Calculated properties

When the Ti(Zr)–Sc(Zr) center in monoclinic ZrO2 is calculated with hybrid DFT (HSE06) (remark: the host may rearrange around Sc_Zr–Ti_Zr(+1)), the μ_spin(q = +1) is 2 Bohr magnetons.
When a Si(N) center in P2N6H10S (P21/c) (site 4e at 0.01 0.56 0.24) is calculated with r2SCAN+rVV10 with HSE06 band edges, the (-/+) level relative to the valence band maximum is 2.80 eV and the (-/+) level's depth below the conduction band minimum is 2.85 eV.
We ran r2SCAN on a learned potential's paths on Co(i) migration in Co3GaAl2 (P4/mmm) (path: the easiest) and found that its migration barrier Em is 0.40 eV.
When a Sn(Bi) center in Bi2P4O13 (C2/c) is calculated with r2SCAN with HSE06 band edges (remark: further charges may be stable), the ZPL energy for electron capture by the 0 charge state is 3.63 eV, the dFC (electron capture, initial charge state 0) is 1.47 eV, the mean phonon energy ħω for electron capture at q = 0 is 72 meV, the lower-bound Huang-Rhys factor for capture of an electron by the defect with charge 0 is 20.6, the classical electron capture barrier ΔEb (initial charge 0) is 0.79 eV and the emission peak energy for radiative electron capture in charge state 0 is 2.16 eV.
When a Mg(Y) center in Y4Si2O7S3 (I41/amd) (site 16h at 0 0.01 0.34, in the growth that favours it most) is calculated with r2SCAN with HSE06 band edges (remark: further charges may be stable), the defect formation energy at mid-gap is 0.38 eV.
We ran r2SCAN+rVV10 on C22H18CoN2O10 (P-1) and found that its magnetic moment per atom is 0.06 μ_B/atom.
We ran r2SCAN+rVV10 with HSE06 band edges on N on O's site in C10H8Cl4O6Pb (C2/c) (site 8f at 0.12 0.09 0.71, in equilibrium with the phases into which the crystal would decompose) and found that its defect formation energy at mid-gap is 2.75 eV.
When an excess electron self-trapped as a small polaron in ordered Hf0.875Ti0.125O2 (P1) is calculated with DFT (r2SCAN), the self-trapping energy is 0.85 eV, the level position below the CBM is 1.71 eV and the lattice distortion energy is 0.86 eV.